First-principles data

formula & system & functional & remark & reaction energy per H atom for vacancy filling by H$_{2}$ gas (negative if favourable), vacancy charge 0 empty and +1 filled, E$_{F}$ at the conduction band minimum [eV] & reaction energy per H atom for vacancy filling by H$_{2}$ gas (negative if favourable), vacancy charge +2 empty and +1 filled, E$_{F}$ at the conduction band minimum [eV] \\
\hline
an O vacancy holding one H in amorphous In-Ga-Zn oxide (In:Ga:Zn = 4:2:3) & mean over sites & HSE06 hybrid DFT & a learned potential made the glass; not checked against measurements & -0.42 & -0.44 \\